Crystal  Case  Method  Remark  Result
Al_i in a-SiCN:H ([H] = 21 at.%)  in the 0 charge state, mean over the most stable site of each cell  r²SCAN  the glass is a bond-switching model; the guest binds to a flaw of the glass in some cells; an electronic state is unsure  Bader charge of Al 2.34 e; N↑ − N↓ 1 μ_B
the gas-phase dissociation SiFCl3 → SiFCl2 + Cl  -  PBE0-D3(BJ)//ωB97X-D3(BJ)  not checked against measurements  bond dissociation energy (BDE) at 0 K 4.68 eV